{"formula": "IrCuAl", "sg": "No. 156", "xc": "DFT (PBEsol)", "bulk modulus K [GPa]": 196}
{"formula": "Al2GaN3", "sg": "I4/mmm", "xc": "DFT (PBEsol)", "bulk modulus K [GPa]": 254}